Computed values

formula & space group & method & result \\
\hline
tetragonal Mg$_{3}$Ga$_{2}$ & P4/mbm & DFT (r2SCAN) & interband contribution to ε$_{2}$ at 3 eV 11; interband contribution to ε$_{2}$ at 5 eV 2.4 \\
rhombohedral Y$_{3}$Ni$_{2}$Ir$_{7}$ & R-3m & DFT (r2SCAN) & interband contribution to ε$_{2}$ at 0.5 eV 76; interband contribution to ε$_{2}$ at 0.75 eV 73; interband contribution to ε$_{2}$ at 1 eV 66; interband contribution to ε$_{2}$ at 1.25 eV 52; interband contribution to ε$_{2}$ at 1.5 eV 44; interband contribution to ε$_{2}$ at 2 eV 30 \\
CaZrPt & P4/nmm & DFT (r2SCAN) & interband contribution to ε$_{2}$ at 0.5 eV 37; interband contribution to ε$_{2}$ at 0.75 eV 17; interband contribution to ε$_{2}$ at 1 eV 11; interband contribution to ε$_{2}$ at 1.25 eV 8.0; interband contribution to ε$_{2}$ at 1.5 eV 9.1; interband contribution to ε$_{2}$ at 2 eV 17 \\
tetragonal RuPt & P4/nmm & DFT (r2SCAN) & interband contribution to ε$_{2}$ at 3 eV 19; interband contribution to ε$_{2}$ at 5 eV 5.0 \\
monoclinic Ca$_{2}$Mn$_{2}$N$_{3}$ & C2/m & DFT (r2SCAN) & interband contribution to ε$_{2}$ at 3 eV 9.1; interband contribution to ε$_{2}$ at 5 eV 4.4 \\
orthorhombic LaPd$_{10}$Pt$_{2}$ & Fmmm & DFT (r2SCAN) & interband contribution to ε$_{2}$ at 0.5 eV 123; interband contribution to ε$_{2}$ at 0.75 eV 71; interband contribution to ε$_{2}$ at 1 eV 48; interband contribution to ε$_{2}$ at 1.25 eV 35; interband contribution to ε$_{2}$ at 1.5 eV 28; interband contribution to ε$_{2}$ at 2 eV 19 \\
rhombohedral Y$_{2}$RuGa$_{3}$ & R-3m & DFT (r2SCAN) & interband contribution to ε$_{2}$ at 0.5 eV 48; interband contribution to ε$_{2}$ at 0.75 eV 40; interband contribution to ε$_{2}$ at 1 eV 36; interband contribution to ε$_{2}$ at 1.25 eV 28; interband contribution to ε$_{2}$ at 1.5 eV 20; interband contribution to ε$_{2}$ at 2 eV 19 \\
cubic Zr$_{6}$CuZn & Pm-3 & DFT (r2SCAN) & interband contribution to ε$_{2}$ at 0.5 eV 72; interband contribution to ε$_{2}$ at 0.75 eV 71; interband contribution to ε$_{2}$ at 1 eV 48; interband contribution to ε$_{2}$ at 1.25 eV 47; interband contribution to ε$_{2}$ at 1.5 eV 44; interband contribution to ε$_{2}$ at 2 eV 24 \\
tetragonal Mn$_{2}$FePd$_{5}$ & I4/mmm & DFT (r2SCAN) & interband contribution to ε$_{2}$ at 0.5 eV 91; interband contribution to ε$_{2}$ at 0.75 eV 52; interband contribution to ε$_{2}$ at 1 eV 38; interband contribution to ε$_{2}$ at 1.25 eV 29; interband contribution to ε$_{2}$ at 1.5 eV 29; interband contribution to ε$_{2}$ at 2 eV 30 \\
rhombohedral Pt$_{2}$CuAu & R-3m & DFT (r2SCAN) & interband contribution to ε$_{2}$ at 0.5 eV 53; interband contribution to ε$_{2}$ at 0.75 eV 50; interband contribution to ε$_{2}$ at 1 eV 36; interband contribution to ε$_{2}$ at 1.25 eV 26; interband contribution to ε$_{2}$ at 1.5 eV 22; interband contribution to ε$_{2}$ at 2 eV 19 \\
BaMg2Zn3 & Cmcm & DFT (r2SCAN) & interband contribution to ε$_{2}$ at 0.5 eV 73; interband contribution to ε$_{2}$ at 0.75 eV 50; interband contribution to ε$_{2}$ at 1 eV 41; interband contribution to ε$_{2}$ at 1.25 eV 37; interband contribution to ε$_{2}$ at 1.5 eV 31; interband contribution to ε$_{2}$ at 2 eV 23 \\
wurtzite HgTe & - & r2SCAN+rVV10 & interband contribution to ε$_{2}$ at 3 eV 13; interband contribution to ε$_{2}$ at 5 eV 4.2 \\